DFT results

Calculations on C at the Σ13 (431)[-111] symmetric tilt grain boundary in bcc Mo (one solute atom per 1.01 nm²) with r2SCAN (remark: only its sign was checked against measurements) yield a Rice-Wang change in cleavage work per impurity atom (negative when embrittling), impurity left in place on cleavage of 0.24 eV and a change in work of separation per area, solute retained at the site exposed by cleavage of 0.04 J m-2.
Calculations on the dissociation of adsorbed Si₃H₈ into adsorbed SiH₃SiHSiH₃ and H on Ni/Si-terminated NiSi(111) at a preadsorbed Si coverage of 2.6 nm⁻² (1.16 nm² cell) with RPBE//rev-vdW-DF2 (remark: not checked against measurements) yield a reaction energy for separately adsorbed reactants and products of -0.78 eV.
With rev-vdW-DF2//r²SCAN+rVV10, we obtain for Ga(NMe2)3 adsorbed on fluorinated bixbyite In2O3(111), with 10.1 F per nm² (coverage 0.56 per nm², intact) (remark: not checked against measurements; the gap nearly closes, so it's sensitive to the cell and method; one of several forms of this termination; counts from the monomer, though the vapour can be largely dimers; a bond of the surface opens) an E_ads (negative for stable adsorption) of -2.98 eV.
Calculations on the gas-phase dissociative ionization e⁻ + Al(NCO)2 → Al(NCO)⁺ + NCO + 2 e⁻ with B2GP-PLYP-D3(BJ)//ωB97X-D3(BJ) (remark: not checked against measurements) yield a thermodynamic threshold (T = 0 K) of 12.38 eV.